- tetragonal Ti2RuNiBi2 in #122: SevenNet-0 (machine-learned potential) isotropic shear modulus μ (Hill approximation) 14.73 GPa, Hill Young's modulus EH 42.18 GPa, single-crystal elastic constant C11 138.4 GPa, single-crystal elastic constant C12 84.36 GPa, single-crystal elastic constant C13 86.06 GPa, single-crystal elastic constant C33 138.2 GPa